## Mo2N [I41/amd], free-standing 0.75 nm thick (101) film, 12 atomic layers, both faces Mo-terminated and cut 0.94 Å above the next Mo/N layer
RPBE on rescaled r²SCAN geometries results
remark: not checked against measurements
excess energy with respect to bulk at 0 K: 0.501 eV per atom
surface excess energy based on nominal area at 0 K: 2.48 J/m2

## clean NiAl(110) surface, surface Al atom (bonded to 6 Ni and 2 Al, and to C of the adsorbate; 0.2 Å above the adsorbate-free surface's top heavy atom) beside intact adsorbed CF3, adsorbate coverage of 1.08 per nm²
RPBE ΔSCF on r²SCAN+rVV10 geometries results
remark: its lab check passed, but had no case like this; at best metastable, as a reacted form is lower
Al 2p3/2 CLS relative to the substrate component: -0.15 eV

## 3-atom In cluster adsorbed on H-passivated Si(100)-2×1, one H bonded to every dimer atom, not reacted with the substrate
rev-vdW-DF2 results
remark: the same calculation in r2SCAN+rVV10 missed its lab check; rests on an intact structure that is metastable against reacting with the surface; the flat form isn't level
energy of the heaped or upright form less the flat-lying form: 0.59 eV

## interstitial H in amorphous InGaZnO4 of low density (5.53 g/cm³), 168-atom sample no. 4
DFT (r2SCAN) results
remark: a learned potential made the glass; not checked against measurements; the RPA puts such levels lower in energy; corrected for the glass's own relaxation
(+1/-1) transition level below the conduction band minimum (most stable site for each charge state, hydride only for charge -1): -0.91 eV
energy of the conduction band minimum relative to the (+1/-1) transition level, between each charge state's most favourable site: -0.42 eV

## zinc blende Si0.5Ge0.5 [F-43m], point defect Se_Si, ordered alloy, q = 0
DFT (r2SCAN) results
remark: such values missed their lab check; one k-point can split like atoms by about 0.3 eV; the frozen core may make Si's shifts 10 to 20% too large
ΔEB(Si 2p) relative to the perfect crystal (initial state, mean of 6 atoms 3.9 Å from the defect centre): 0.07 eV
ΔEB(Si 2p) relative to the perfect crystal (initial state, mean of 5 atoms 4.0 Å from the defect centre): 0.04 eV

## cubic dysprosia, point defect H_O
DD-RSH-CAM results
remark: the host's gap may be too wide; this method missed its lab check; 4f levels left out
trap level Et − Ev (+1/-1): 5.75 eV
trap depth Ec − Et (+1/-1): 0.98 eV

## gas-phase reaction InMe(NMe2)2 → In(NMe2)2 + Me
PBE0-D3(BJ) results
remark: not checked against measurements
DH_298 (bond dissociation enthalpy): 247.4 kJ/mol
reaction entropy ΔSr (298 K, 1 bar): 142 J/(mol K)

## TiNCl3* dissociation into TiCl3* and N* on the N/Ti-terminated TiN(100) surface
r²SCAN+rVV10//rev-vdW-DF2 results
remark: the same calculation in rev-vdW-DF2 missed its lab check
forward activation barrier from the adsorbed reactant: 2.76 eV

## hydroxylated α-cristobalite SiO2(101) with 4.9 single silanols per nm², reaction O-Hf(NEtMe)3* + N2H4 → O-Hf(NEtMe)2(NHNH2)* + HNEtMe (co-reactant's ligand exchange; following O-H* + Hf(NEtMe)4 → O-Hf(NEtMe)3* + HNEtMe; the grafted Hf is bonded to one O and one OH of the surface), surface supercell of 1.63 nm²
ωB97M-V//r²SCAN+rVV10 results
remark: not checked against measurements; includes a rearrangement after desorption; other bonds change too
desorption energy of the gaseous product: -0.05 eV

## a shorted capacitor of tetragonal (P4mm) KNbO3 (001) between Al(001) electrodes, 17 cation planes thick, ending in NbO2, fcc Al strained to fit the film, abrupt single-domain model, planes counted from the interface that the polarization points away from
r²SCAN+rVV10 results
remark: not checked against measurements
average cation charge from Bader analysis in cation layer 7: 2.84 e
average cation charge from Bader analysis in cation layer 8: 0.83 e
average cation charge from Bader analysis in cation layer 9: 2.84 e
average cation charge from Bader analysis in cation layer 10: 0.83 e
average cation charge from Bader analysis in cation layer 11: 2.84 e
average cation charge from Bader analysis in cation layer 12: 0.83 e

## fluorite calcium fluoride, v_Ca–F_i, charge -1, atom: F with 1 F at 1.43 Å, part of the defect
DFT (r2SCAN) results
ground-state q_Bader(F): 0.07 e

## SiF adlayer on the Si-terminated Mo3Si (110) facet, A = 1.35 nm²
RPBE//rev-vdW-DF2 results
remark: not checked against measurements; at best metastable in rev-vdW-DF2; a forced packing, past saturation
coverage-dependent average formation energy per adsorbate, θ = 14.0 nm⁻², relative to HF, SiH4 and H2 in the gas phase: -0.46 eV

## Ru(0001)-p(2×2)-O (θ = 1/4, hcp sites), O atom (bonded to C, and to Ru of the surface) of intact adsorbed tBuCOOH, adsorbate coverage of 0.99 per nm²
RPBE ΔSCF on r²SCAN+rVV10 geometries results
remark: not checked against measurements
core-level O 1s binding-energy shift (relative to O bonded to C in gaseous tBuCOOH, after adding the adsorbate-free surface's work function): -0.74 eV

## reaction Co(tmeda)Cl* + Al(CH3)3Cl* → Co(tmeda)(CH3)Cl* + Al(CH3)2Cl* on Al/Co-terminated CoAl(110), tmeda: tetramethylethylenediamine
harmonic transition-state theory on rev-vdW-DF2 results
remark: this method missed its lab check on barriers; only an estimate, as no saddle converged
log₁₀(k_−1/s⁻¹), reverse step, per site with θ = 1 for each reacting adsorbate, T = 300 °C: 4.3

## near-interface Ge dangling bond with three Ge back-bonds at GeO2/Ge(001), 1.5 Å into the Ge from interface 2, total charge 0, reaction: Ge• + HF → Ge-F + H
LC-ωPBE + transition-state theory with a kT/h prefactor results
remark: one path at one site in one model; the released atom ends up bonded, not free; more than one step, with one saddle converged; not checked against measurements
decadic logarithm of the ZPVE-corrected rate constant of the reverse reaction in s⁻¹ at 125 °C: 3.5
decadic logarithm of the ZPVE-corrected rate constant of the reverse reaction in s⁻¹ at 400 °C: 7.6

## gas-phase abstraction Pt(acac)2 + H → Pt(CH3C(O)CHC(CH2)O)(acac) + H2, acac: acetylacetonate
PBE0-D3(BJ)//ωB97X-D3(BJ) results
remark: the same calculation in ωB97M-V missed its lab check on activation energies
activation enthalpy at 298 K relative to the separated reactants on the doublet surface: 14.8 kJ/mol